According to PBEsol on HSE06 geometries, a H interstitial defect complexed with a P-on-N substitution in wurtzite gallium mononitride (charge 0, spin 1/2, about Cs symmetry, nucleus: H with 1 P at 1.69 Å, part of the defect and with the most spin) (remark: this charge is never the stable one) has a ¹H isotropic hyperfine coupling constant of 595 MHz, a T(¹H) (A∥ = A<sub>iso</sub> + 2T) of 2.39 MHz and a Voronoi spin population of the atom of 0.323 electrons.
At the r2SCAN on HSE06 geometries level, a H interstitial defect complexed with a C-on-Al substitution in sapphire (aluminum(III) oxide) (charge -1, spin 1/2, about C1 symmetry, nucleus: H with 1 C at 1.05 Å, part of the defect, 1.05 Å from the atom with the most spin) (remark: this charge is never the stable one) shows a ¹H isotropic hyperfine coupling constant of -29.4 MHz, a T(¹H) (A∥ = A<sub>iso</sub> + 2T) of 21.1 MHz and a Voronoi spin population of the atom of 0.022 electrons.
According to HSE06 hybrid DFT, N on O's site next to interstitial H in monoclinic ZrO2 [P21/c] (charge -1, spin 1/2, on the O site with 3 Zr at a mean 2.09 Å, about C1 symmetry, nucleus: H with 1 N at 1.03 Å and 2 Zr at 2.41 to 2.49 Å, part of the defect, 2.41 Å from the atom with the most spin) (remark: this charge is never the stable one) has a ¹H isotropic hyperfine coupling constant of 6.15 MHz, a T(¹H) (A∥ = A<sub>iso</sub> + 2T) of 2.13 MHz, a Voronoi spin population of the atom of 0.012 electrons and a net s-electron spin within the atom's projector augmented-wave sphere of 0.001 electrons.
At the DD-PBE0 on HSE06 geometries level, interstitial H next to interstitial H in 4H-SiC [P63mc] (4H polytype, charge -1, spin 1/2, about C1 symmetry, nucleus: H with 3 Si at 1.90 to 1.97 Å and 3 C at 2.00 to 2.12 Å, part of the defect and with the most spin) (remark: this charge is never the stable one) shows a ¹H isotropic hyperfine coupling constant of 955 MHz, a T(¹H) (A∥ = A<sub>iso</sub> + 2T) of -0.74 MHz and a Voronoi spin population of the atom of 0.440 electrons.
At the HSE06 hybrid DFT level, a H interstitial defect complexed with a La-on-Hf substitution in monoclinic hafnium(IV) oxide (charge +1, spin 1/2, about C1 symmetry, nucleus: H with 1 O at 0.98 Å, 1 Hf at 2.33 Å and 1 La at 2.85 Å, part of the defect, 3.95 Å from the atom with the most spin) shows a ¹H isotropic hyperfine coupling constant of -0.02 MHz, a T(¹H) (A∥ = A<sub>iso</sub> + 2T) of 0.87 MHz and a Voronoi spin population of the atom of 0.000 electrons.
At the r2SCAN on HSE06 geometries level, a H interstitial defect complexed with an O vacancy in quartz-type germanium(IV) oxide (charge 0, spin 1/2, about C1 symmetry, nucleus: H with 1 O at 0.98 Å, part of the defect, 3.39 Å from the atom with the most spin) (remark: this charge is never the stable one) shows a ¹H isotropic hyperfine coupling constant of -1.23 MHz, a T(¹H) (A∥ = A<sub>iso</sub> + 2T) of -1.62 MHz and a Voronoi spin population of the atom of 0.003 electrons.
At the r2SCAN on HSE06 geometries level, a H interstitial defect in cubic diamond (carbon) (charge 0, spin 1/2, about D3d symmetry, nucleus: H with 2 C at 1.13 Å, part of the defect, 1.13 Å from the atom with the most spin) shows a ¹H isotropic hyperfine coupling constant of -110 MHz, a T(¹H) (A∥ = A<sub>iso</sub> + 2T) of 77.7 MHz and a Voronoi spin population of the atom of 0.107 electrons.
According to r2SCAN on HSE06 geometries, a H interstitial defect in elemental silicon-I (charge 0, spin 1/2, about D3d symmetry, nucleus: H with 2 Si at 1.62 Å, part of the defect, 1.62 Å from the atom with the most spin) (remark: this charge is never the stable one; probably depends on the cell's size) has a ¹H isotropic hyperfine coupling constant of -48.9 MHz, a T(¹H) (A∥ = A<sub>iso</sub> + 2T) of 10.6 MHz and a Voronoi spin population of the atom of 0.063 electrons.
At the HSE06 hybrid DFT level, a H interstitial defect complexed with a Si vacancy in α-quartz silicon(IV) oxide [P3<sub>2</sub>21] (charge 0, spin 1/2, about C1 symmetry, nucleus: H with 1 O at 0.96 Å, part of the defect, 2.45 Å from the atom with the most spin) shows a ¹H isotropic hyperfine coupling constant of 0.24 MHz, a T(¹H) (A∥ = A<sub>iso</sub> + 2T) of 4.77 MHz and a Voronoi spin population of the atom of 0.000 electrons.
According to DD-PBE0 on HSE06 geometries, a H interstitial defect complexed with a Mg-on-Si substitution in β-trisilicon tetranitride (charge 0, spin 1/2, about Cs symmetry, nucleus: H with 1 N at 1.03 Å and 1 Mg at 2.12 Å, part of the defect, 3.75 Å from the atom with the most spin) has a ¹H isotropic hyperfine coupling constant of -0.02 MHz, a T(¹H) (A∥ = A<sub>iso</sub> + 2T) of 1.10 MHz and a Voronoi spin population of the atom of 0.000 electrons.
At the HSE06 hybrid DFT level, a H interstitial defect complexed with a N vacancy in w-aluminium nitride (charge +1, spin 1/2, about C1 symmetry, nucleus: H with 2 Al at 1.76 to 1.79 Å, part of the defect, 2.47 Å from the atom with the most spin) (remark: this charge is never the stable one) shows a ¹H isotropic hyperfine coupling constant of 132 MHz, a T(¹H) (A∥ = A<sub>iso</sub> + 2T) of 9.12 MHz, a Voronoi spin population of the atom of 0.197 electrons, a net s-electron spin within the atom's projector augmented-wave sphere of 0.033 electrons and an integrated p spin density inside the atomic PAW sphere of 0.004 electrons.
At the r2SCAN on HSE06 geometries level, a H interstitial defect complexed with a H interstitial defect in h-boron nitride [P6<sub>3</sub>/mmc] (at the measured lattice, charge -1, spin 1/2, about C2h symmetry, nucleus: H with 1 H at 0.97 Å and 1 B at 1.41 Å, part of the defect and with the most spin, mean of 2 alike) (remark: this charge is never the stable one) shows a ¹H isotropic hyperfine coupling constant of 305 MHz, a T(¹H) (A∥ = A<sub>iso</sub> + 2T) of 20.5 MHz and a Voronoi spin population of the atom of 0.201 electrons.
At the PBEsol on HSE06 geometries level, interstitial H next to interstitial O in zinc-blende SiGe [F-43m] (an ordered alloy, charge 0, spin 1/2, about Cs symmetry, nucleus: H with 1 Si at 1.52 Å, part of the defect, 4.59 Å from the atom with the most spin) (remark: this charge is never the stable one) shows a ¹H isotropic hyperfine coupling constant of -0.75 MHz, a T(¹H) (A∥ = A<sub>iso</sub> + 2T) of 0.38 MHz and a Voronoi spin population of the atom of 0.005 electrons.
At the HSE06 hybrid DFT level, a H interstitial defect complexed with an O vacancy in ordered Hf<sub>0.5</sub>Zr<sub>0.5</sub>O<sub>2</sub> [Pc] (polar orthorhombic phase, Hf and Zr in alternate (001) planes, charge -2, spin 1/2, on the O site with 1 Hf and 2 Zr at a mean 2.11 Å, about C1 symmetry, nucleus: H with 2 Zr at 1.99 to 2.10 Å and 1 Hf at 2.02 Å, part of the defect, 1.99 Å from the atom with the most spin) shows a ¹H isotropic hyperfine coupling constant of -23.8 MHz, a T(¹H) (A∥ = A<sub>iso</sub> + 2T) of 8.69 MHz, a Voronoi spin population of the atom of 0.119 electrons, a net s-electron spin within the atom's projector augmented-wave sphere of -0.006 electrons and an integrated p spin density inside the atomic PAW sphere of 0.003 electrons.
According to r2SCAN on HSE06 geometries, interstitial H next to interstitial H in MgO [Fm-3m] (charge -1, spin 1/2, about D2h symmetry, nucleus: H with 1 H at 1.21 Å and 4 Mg at 1.76 to 2.04 Å, part of the defect and with the most spin, mean of 2 alike) (remark: this charge is never the stable one) has a ¹H isotropic hyperfine coupling constant of 631 MHz, a T(¹H) (A∥ = A<sub>iso</sub> + 2T) of 3.47 MHz and a Voronoi spin population of the atom of 0.331 electrons.
At the PBEsol on HSE06 geometries level, a H interstitial defect complexed with a H interstitial defect in rutile (titanium(IV) oxide) (charge 0, spin 1, about C1 symmetry, nucleus: H with 1 O at 0.98 Å, part of the defect, 3.69 Å from the atom with the most spin) shows a ¹H isotropic hyperfine coupling constant of 0.01 MHz, a T(¹H) (A∥ = A<sub>iso</sub> + 2T) of 0.36 MHz and a Voronoi spin population of the atom of 0.000 electrons.
According to r2SCAN on HSE06 geometries, a H interstitial defect complexed with a Fe-on-Ga substitution in monoclinic gallium sesquioxide (charge +1, spin 5/2, on the Ga site with 6 O at a mean 2.00 Å, about Cs symmetry, nucleus: H with 1 O at 1.05 Å, part of the defect, 2.49 Å from the atom with the most spin) has a ¹H isotropic hyperfine coupling constant of -0.27 MHz, a T(¹H) (A∥ = A<sub>iso</sub> + 2T) of 4.46 MHz and a Voronoi spin population of the atom of 0.002 electrons.